Ru2AsO in Pmm2 / DFT (LDA) (remark: doubtful) / E_f: 0.04 eV/atom
Ba3Co2Ge4O14 in C2 / DFT-r2SCAN / total magnetic moment per atom: 0.00 μ_B/atom